First-principles data

Crystal, Symmetry, Case, Functional, Remark, Result
C2 F2 O4 Xe1, "C2/m, #12", at 0.5 GPa, HSE06+D3(BJ), doubtful, hole effective mass m_h* harmonically averaged over directions 5.485 m_0
Ba2 Nb1 O6 Y1, "Fm-3m, #225", +0.5% uniaxial strain along [111], GLLB-SC, doubtful, hole effective mass m_h* harmonically averaged over directions 1.775 m_0
HSbS2, C2/m, -, r²SCAN+D3(BJ), doubtful, hole effective mass m_h* harmonically averaged over directions 0.763 m_0
Cd5 Mg2 S1 Te6, "Cm, #8", -1% uniaxial strain along [010], r²SCAN, -, "hole effective mass m_h* harmonically averaged over directions 0.444 m_0; strain energy 0.483 meV/atom; σ (uniaxial, tension positive) -0.412 GPa"